At the HISS level, NdGeSi (space group Cmcm) shows a calculated bandgap of 0.00 eV.

According to TASK, BeCuGaSe₃ (space group Cc) (-1% equibiaxial strain in (001)) has a calculated bandgap of 1.93 eV.

According to DD-r2SCANH, Cs₂H₂Te (space group C2/c) (+1% equibiaxial strain in (010)) has a calculated bandgap of 4.64 eV.

At the DFT (PBEsol) level, Sc4GaN5 (space group I-4m2) (on the lattice of In4GaN5) shows a calculated bandgap of 2.17 eV.

According to HSE06 hybrid DFT, Ca₂MoSeO₈ (space group I4̄) ([110]–[001] shear strain: +1.8%) has a calculated bandgap of 5.54 eV.

According to DFT (PBEsol), Li₂TaO₃ (space group C2/m) (C2/m-ordered) has a calculated bandgap of 0.22 eV.

According to HSEsol, Ta₂ReS₄Se₂ (space group P3m1) has a calculated bandgap of 0.00 eV.

At the HSE12+SOC level, HfNb₃In₂ (space group P1) shows a calculated bandgap of 0.00 eV.